{"formula": "orthorhombic ScMoAl2", "sg": "Immm, No. 71", "xc": "r²SCAN", "mean net atomic charge of Sc from Bader analysis [e]": 1.36, "mean net atomic charge of Mo from Bader analysis [e]": -1.29, "mean net atomic charge of Al from Bader analysis [e]": -0.04}
{"formula": "monoclinic AmTiSiO5", "sg": "Cc, No. 9", "xc": "r2SCAN+U", "mean net atomic charge of Am from Bader analysis [e]": 2.01, "mean net atomic charge of Ti from Bader analysis [e]": 2.21, "mean net atomic charge of Si from Bader analysis [e]": 3.31, "mean net atomic charge of O from Bader analysis [e]": -1.50}
{"formula": "Ga2VBr8", "sg": "C2/m", "xc": "r2SCAN+U+rVV10", "mean net atomic charge of Ga from Bader analysis [e]": 1.39, "mean net atomic charge of V from Bader analysis [e]": 1.36, "mean net atomic charge of Br from Bader analysis [e]": -0.52}
{"formula": "CrOF3", "sg": "P41", "xc": "r2SCAN+U", "mean net atomic charge of Cr from Bader analysis [e]": 2.29, "mean net atomic charge of O from Bader analysis [e]": -0.43, "mean net atomic charge of F from Bader analysis [e]": -0.62}
{"formula": "tetragonal LiMnInCl6", "sg": "P4_2nm, No. 102", "xc": "r2SCAN+U", "mean net atomic charge of Li from Bader analysis [e]": 0.92, "mean net atomic charge of Mn from Bader analysis [e]": 1.48, "mean net atomic charge of In from Bader analysis [e]": 1.77, "mean net atomic charge of Cl from Bader analysis [e]": -0.69}
{"formula": "orthorhombic Nb12ZnIn3", "sg": "Pmmm, No. 47", "xc": "r²SCAN", "mean net atomic charge of Nb from Bader analysis [e]": 0.26, "mean net atomic charge of Zn from Bader analysis [e]": -0.71, "mean net atomic charge of In from Bader analysis [e]": -0.80}
{"formula": "hexagonal SrSn2", "sg": "P6_3mc, No. 186", "xc": "r²SCAN", "mean net atomic charge of Sr from Bader analysis [e]": 1.38, "mean net atomic charge of Sn from Bader analysis [e]": -0.69}
{"formula": "Ba3Mg2Bi2Sb2", "sg": "C2/m", "xc": "r2SCAN+rVV10", "mean net atomic charge of Ba from Bader analysis [e]": 1.29, "mean net atomic charge of Mg from Bader analysis [e]": 1.48, "mean net atomic charge of Bi from Bader analysis [e]": -2.05, "mean net atomic charge of Sb from Bader analysis [e]": -1.37}
{"formula": "monoclinic InSbTe3", "sg": "P2_1/m, No. 11", "xc": "r2SCAN+rVV10", "mean net atomic charge of In from Bader analysis [e]": 0.87, "mean net atomic charge of Sb from Bader analysis [e]": 0.61, "mean net atomic charge of Te from Bader analysis [e]": -0.49}
{"formula": "trigonal LaAl2Ge2", "sg": "P-3m1, No. 164", "xc": "r²SCAN", "mean net atomic charge of La from Bader analysis [e]": 1.45, "mean net atomic charge of Al from Bader analysis [e]": 1.66, "mean net atomic charge of Ge from Bader analysis [e]": -2.39}
{"formula": "monoclinic K2LaYS4", "sg": "P2/m, No. 10", "xc": "r2SCAN+rVV10", "mean net atomic charge of K from Bader analysis [e]": 0.81, "mean net atomic charge of La from Bader analysis [e]": 1.91, "mean net atomic charge of Y from Bader analysis [e]": 2.04, "mean net atomic charge of S from Bader analysis [e]": -1.39}
{"formula": "triclinic Sr5Mo2P7", "sg": "P-1, No. 2", "xc": "r2SCAN+rVV10", "mean net atomic charge of Sr from Bader analysis [e]": 1.46, "mean net atomic charge of Mo from Bader analysis [e]": 0.91, "mean net atomic charge of P from Bader analysis [e]": -1.30}